Calculated properties

A sheet of PbBr2 (Pnma) (3 layers) was studied in LDA, where its electron effective mass equals 0.30 electron masses.
Within PET-MAD-S 1.6 (machine-learned potential), the (010) surface of Ge5S2Te3 (Cm) (4.0 Å film) is found to have a surface energy of 0.13 J/m².
Within PBEsol, a neutral germanium monovacancy (site 5 of 9) in SnGe₉ (Cm) (30-atom host supercell) is found to have a density of states within about 0.4 eV of the Fermi level of 0.221 states/eV per atom.
Within vdW-DF-cx, a neutral Au-on-In antisite (site 3 of 5) in Au4In7Sb (Amm2) (24-atom cell, from the pure elements) (remark: doubtful: it includes the strain energy of another functional's geometry) is found to have a formation energy of 0.38 eV.
Within HSE06, AlBSbP (I212121) (remark: doubtful: it includes the strain energy of another functional's geometry) is found to have an energy of mixing from AlBSb2 and AlBP2 in the P-4m2 structure of 40.02 meV/atom.
A palladium atom occupying a copper lattice site (site 1 of 2) in Cu₃AsS₄ (Pmn2₁) (substitution level 1/12) was studied in PBE, where its lattice constant a equals 7.520 Å, its lattice constant b equals 6.456 Å, its lattice constant c equals 6.225 Å, its mean distance from the doped site to its 4 nearest neighbours equals 2.368 Å and its change in volume per atom equals 0.993 %.
Within PET-MAD-S 1.6 (machine-learned potential), In₄AsP₂Sb (P4̄2m) is found to have a formation energy of -0.30 eV per atom.
A neutral hydrogen interstitial in Nb₂S₃Te (Pmn2₁) (24-atom host supercell) was studied in vdW-DF-cx, where its density of states within about 0.4 eV of the Fermi level equals 0.590 states/eV per atom.
A carbon atom occupying a nitrogen lattice site (next to 3 Sc and 3 Y) in Y₂Sc₃N₅ (C2/m) (substitution level 1/15) was studied in PBEsol, where its lattice constant a equals 10.87 Å, its lattice constant b equals 3.287 Å, its lattice constant c equals 8.081 Å, its mean distance from the doped site to its 6 nearest neighbours equals 2.360 Å and its change in volume per atom equals 0.737 %.
Cd₂TiSnO₆ (R3) was studied in MACE-MPA-0 (machine-learned potential), where its shear modulus (Hill average) equals 39.30 GPa, its Young's modulus (Hill average) equals 107.5 GPa, its highest zone-centre vibration of the computed cell equals 621.2 cm⁻¹, its Poisson's ratio (Hill average) equals 0.367, its longitudinal speed of sound in a polycrystal equals 5.469 km/s and its transverse speed of sound in a polycrystal equals 2.504 km/s.
Within HSE06@PBE, LiNbS₃(112̄0) surface (R3c) (thickness t = 6.3 Å) is found to have a calculated band gap of 2.20 eV.
Within PBE, Ta₄N₅(001) surface (I4/m) (thickness t = 6.4 Å) is found to have a density of states within about 0.2 eV of the Fermi level of 0.342 states/eV per atom.
A slab cut parallel to the (100) plane of CoNi₃Si₄ (around 8 Å in thickness, indices relative to the ordered structure's axes, outermost Si exchanged for Sn) was studied in MS2, where its density of states within about 0.2 eV of the Fermi level equals 0.365 states/eV per atom.
A (110) slab of stishovite (silicon(IV) oxide) (P4₂/mnm) (thickness t = 8.9 Å) was studied in LDA, where its ionization energy equals 8.04 eV. In experiments on SiO2 (amorphous), the ionisation energy is 9.4 eV.
ZrMoTeO₈ (P3m1) was studied in PET-OMAD-S+D3(BJ) (machine-learned potential), where its highest zone-centre vibration of the computed cell equals 987.8 cm⁻¹.
A (110) slab of WP (tungsten monophosphide) (I4₁md) (thickness t = 6.8 Å) was studied in PBE, where its density of states within about 0.2 eV of the Fermi level equals 0.755 states/eV per atom.
Ga₃P₂As(112̄0) surface (P3m1) (thickness t = 3.9 Å) was studied in PBEsol, where its ionization energy equals 5.53 eV.
A neutral scandium monovacancy (site 2 of 2) in InGaSc₂N₄ (P3m1) (32-atom host supercell) was studied in r2SCAN, where its mean outward shift of the defect site's first shell of neighbours equals 0.198 Å and its largest shift of a host atom equals 0.368 Å.
CrTiHfN₃(010) surface (Imm2) (thickness t = 8.6 Å) was studied in PBEsol, where its surface energy equals 1.33 J/m².
ZrSnSe₄ (P2/m) was studied in PW91, where its density of states within about 0.2 eV of the Fermi level equals 0.239 states/eV per atom.
Within HSE06@PBE, a neutral antimony monovacancy in L-antimony(III) oxide fluoride (24-atom host supercell) is found to have a calculated gap between filled and empty levels of 1.418 eV, a net spin moment of the cell of 1 μB and a largest spin moment on one atom of 0.243 μB.
Ni3In2Bi2 (C2/m) was studied in LDA, where its density of states within about 0.2 eV of the Fermi level equals 0.498 states/eV per atom.
Within AM05, a neutral titanium monovacancy (site 2 of 2) in Ti₂TaNbC₄ (P2/m) (32-atom supercell, elemental reference states) (remark: doubtful: it includes the strain energy of another functional's geometry) is found to have a formation energy of 7.10 eV.
InAlAsSb (Pmn21) was studied in PET-MAD-S 1.6+D3(BJ) (machine-learned potential), where its formation energy equals -0.32 eV per atom.